Simulation summary

Crystal  Space group  Method  Magnetic moment per atom [μ_B/atom]
InSCl  P21/c  r2SCAN+rVV10  0.00
yttrium gallium oxide Y₄Ga₂O₉  P2₁/c  r2SCAN+rVV10  0.00